Relaxed structures from a DFT study of these cases:
- an O vacancy with added H and OH near the interface of SiO2 on the polar faces of 4H-SiC
- an O vacancy near the interface of SiO2 on the polar faces of 4H-SiC

They can include metastable forms and reference structures, such as a clean host or a free molecule. Learned potentials proposed many of the starting structures, and made any amorphous part.

A periodic cell (C91H8O63Si120), relaxed in r2SCAN:
282
Lattice="11.0972 0 0 -0.4268 11.089 0 -0.8096 0.6209 25.9901" pbc="T T T"
C 4.066 4.649 0.505
C 4.937 1.649 0.646
C 3.175 7.638 0.625
C 7.965 1.055 0.736
C 0.977 5.315 0.728
C 6.163 6.876 0.699
C 8.279 9.041 0.701
C 10.855 0.125 0.764
C 1.89 2.397 0.758
C 10.017 3.066 0.786
C 7.038 3.904 0.778
C 9.188 6.081 0.814
C 0.187 8.302 0.802
C 5.309 9.829 0.782
C 2.322 10.574 0.756
Si 3.631 2.913 1.233
Si 2.759 5.867 1.171
Si 6.601 2.19 1.348
Si 5.743 5.144 1.294
Si 4.882 8.098 1.331
Si 1.9 8.831 1.339
Si 7.038 10.335 1.27
Si 1.464 0.676 1.376
Si 0.609 3.594 1.383
Si 8.742 4.332 1.392
Si -0.221 6.599 1.435
Si 7.858 7.334 1.35
Si 9.986 9.513 1.376
Si 4.039 11.057 1.359
Si 9.637 1.38 1.494
C 2.756 5.857 3.129
C 6.6 2.168 3.236
C 3.625 2.915 3.163
C 5.735 5.126 3.197
C 7.881 7.332 3.235
C 4.885 8.084 3.217
C 1.911 8.818 3.228
C 7.039 10.327 3.193
C 4.041 11.051 3.238
C 1.473 0.685 3.257
C 9.606 1.405 3.33
C 0.622 3.624 3.263
C 8.74 4.371 3.266
C -0.217 6.585 3.29
C 10.004 9.535 3.259
Si 5.315 3.402 3.845
Si 2.343 4.139 3.824
Si 4.456 6.353 3.827
Si 6.599 8.584 3.837
Si 6.177 0.447 3.861
Si 3.191 1.194 3.851
Si 0.214 1.911 3.92
Si 8.303 2.649 3.895
Si 10.449 4.858 3.897
Si 7.444 5.608 3.86
Si 1.5 7.085 3.852
Si 9.587 7.817 3.888
Si 3.613 9.321 3.859
Si 0.626 10.041 3.873
Si 8.732 10.77 3.898
C 5.318 3.397 5.749
C 2.341 4.139 5.741
C 4.463 6.353 5.736
C 6.601 8.578 5.74
C 6.177 0.44 5.756
C 3.192 1.19 5.752
C 0.205 1.914 5.796
C 8.302 2.651 5.779
C 10.444 4.863 5.78
C 7.449 5.609 5.756
C 1.495 7.086 5.752
C 9.591 7.821 5.771
C 3.617 9.318 5.751
C 0.631 10.046 5.765
C 8.731 10.779 5.78
Si 1.491 0.686 6.395
Si 9.586 1.421 6.401
Si 6.592 2.162 6.394
Si 3.615 2.909 6.386
Si 0.636 3.641 6.397
Si 8.732 4.376 6.392
Si 5.741 5.12 6.378
Si 2.768 5.857 6.383
Si -0.218 6.591 6.384
Si 7.877 7.338 6.376
Si 4.893 8.081 6.367
Si 1.916 8.814 6.38
Si 10.018 9.55 6.386
Si 7.021 10.297 6.39
Si 4.044 11.042 6.382
C 1.492 0.691 8.279
C 9.586 1.426 8.281
C 6.589 2.16 8.286
C 3.615 2.906 8.283
C 0.632 3.642 8.287
C 8.735 4.374 8.276
C 5.746 5.119 8.273
C 2.768 5.856 8.28
C -0.218 6.593 8.27
C 7.878 7.34 8.261
C 4.893 8.081 8.26
C 1.917 8.815 8.266
C 10.021 9.557 8.258
C 7.019 10.3 8.274
C 4.042 11.038 8.274
Si 7.878 0.934 8.919
Si 4.882 1.669 8.935
Si 1.913 2.419 8.926
Si 10.02 3.146 8.92
Si 7.028 3.882 8.908
Si 4.043 4.623 8.921
Si 1.063 5.36 8.915
Si 9.161 6.101 8.886
Si 6.167 6.85 8.891
Si 3.195 7.583 8.909
Si 0.206 8.326 8.881
Si 8.308 9.074 8.883
Si 5.315 9.803 8.913
Si 2.34 10.542 8.904
Si -0.649 11.284 8.891
C 7.88 0.935 10.812
C 4.873 1.665 10.845
C 1.911 2.43 10.834
C 10.02 3.144 10.826
C 7.031 3.877 10.8
C 4.049 4.626 10.831
C 1.066 5.358 10.819
C 9.158 6.098 10.771
C 6.168 6.855 10.782
C 3.198 7.585 10.816
C 0.208 8.326 10.757
C 8.311 9.085 10.763
C 5.312 9.802 10.817
C 2.335 10.543 10.79
C -0.645 11.288 10.759
Si 7.883 7.362 11.347
Si 1.477 0.69 11.4
Si 9.596 1.406 11.45
Si 8.731 4.369 11.425
Si 5.771 5.122 11.401
Si -0.226 6.606 11.36
Si 1.906 8.823 11.405
Si 10.031 9.568 11.369
Si 7.024 10.303 11.427
Si 6.598 2.154 11.467
Si 3.612 2.913 11.502
Si 0.618 3.64 11.471
Si 2.775 5.863 11.454
Si 4.902 8.084 11.46
Si 4.022 11.017 11.471
C -0.23 6.61 13.221
C 7.897 7.387 13.202
C 10.041 9.55 13.236
C 1.485 0.698 13.255
C 9.629 1.353 13.319
C 6.565 2.124 13.328
C 8.712 4.26 13.307
C 5.802 5.123 13.288
C 1.891 8.824 13.281
C 7.017 10.304 13.315
C 0.594 3.642 13.436
C 2.786 5.877 13.363
C 4.915 8.078 13.405
C 4.003 10.982 13.396
C 3.605 2.94 13.467
Si 10.394 4.941 13.83
Si 7.527 5.683 13.757
Si 9.612 7.838 13.821
Si 4.534 6.333 13.939
Si 1.449 7.117 13.882
Si 6.651 8.585 13.944
Si 0.626 10.065 13.875
Si 8.755 10.75 13.893
Si 6.138 0.427 13.956
Si 3.164 1.163 13.961
Si 0.2 1.86 13.98
Si 5.386 3.405 13.962
Si 3.554 9.238 14.033
Si 2.283 4.203 14.058
Si 8.308 2.486 14.163
C 8.864 5.075 14.855
H 1.244 7.159 15.327
O 9.554 7.964 15.449
O 0.677 10.22 15.523
O 8.752 10.515 15.531
O 6.028 0.426 15.577
O 2.942 1.052 15.591
O 0.405 1.652 15.638
O 5.553 3.653 15.589
H 8.655 4.312 15.607
O 4.778 6.183 15.564
O 6.999 8.564 15.572
O 3.325 8.942 15.65
O 2 4.49 15.668
Si 8.497 9.014 16.112
Si 1.518 0.559 16.218
Si 5.19 4.928 16.523
H 10.255 1.672 16.989
Si 6.166 0.734 17.144
Si 2.401 5.137 17.11
O 2.427 6.753 17.093
Si 3.071 8.248 17.113
O 7.335 1.798 17.399
O 3.884 4.569 17.404
O 6.277 5.306 17.648
O 4.803 1.408 17.733
O 8.753 8.956 17.68
O 1.641 0.427 17.818
O 4.528 8.16 17.795
O 9.943 1.488 17.888
O 6.047 10.387 17.85
O 2.085 9.117 18.059
O 1.507 4.583 18.337
Si 8.57 2.159 18.364
O 8.736 3.784 18.46
Si 5.568 9.053 18.637
O 8.954 6.487 18.687
Si 8.393 7.992 18.924
Si 1.479 10.341 18.934
O 6.78 8.063 19.037
Si 4.546 2.2 19.129
Si 5.89 5.024 19.24
O 2.991 2.602 19.299
O 5.494 3.466 19.361
Si 8.711 5.069 19.448
O 0.067 10.035 19.647
Si 1.883 3.705 19.664
H 4.839 5.908 19.735
O 8.178 1.499 19.793
O 4.85 9.541 19.988
O 7.239 5.206 20.116
O 0.53 2.994 20.204
O 2.513 10.682 20.157
O 4.99 1.16 20.279
O 9.05 8.603 20.255
O 9.804 4.86 20.616
Si 4.066 10.767 20.666
Si 10.089 9.707 20.808
O 2.433 4.662 20.883
Si 8.675 1.187 21.286
Si -0.516 3.61 21.295
O 9.25 10.997 21.309
O 9.536 2.484 21.758
O 1.058 6.719 21.752
O -0.235 9.041 22.068
O 7.354 0.946 22.216
Si 1.651 5.266 22.176
O 4.523 10.68 22.22
O 0.405 4.243 22.494
Si 0.198 7.657 22.754
Si 5.625 11.536 23.066
O 9.971 6.812 23.203
O 2.532 5.527 23.511
O 5.22 1.581 23.832
O 1.145 7.938 24.044
O 8.837 4.478 24.103
O 4.113 3.716 24.224
O 9.775 2.051 24.328
O 5.085 6.004 24.312
O 3.941 8.196 24.269
O 6.684 8.26 24.28
O 2.395 10.133 24.336
O 8.711 10.394 24.334
O 6.161 10.665 24.306
O 0.003 11.25 24.334
O 2.623 1.601 24.369
Si 9.597 5.894 24.473
Si 3.682 5.192 24.607
Si 4.079 2.22 24.751
Si 5.326 7.527 24.82
Si 2.446 8.577 24.765
Si 7.319 9.686 24.836
Si 1.504 11.335 24.904
Si 9.637 11.642 24.89
Si 8.803 3.14 25.048
O 7.449 2.158 25.327
O -0.086 5.681 25.287
O 8.556 6.781 25.356
H 0.999 3.031 25.653
H 6.261 4.514 25.673
H -0.644 8.875 25.697
H 4.469 10.46 25.679
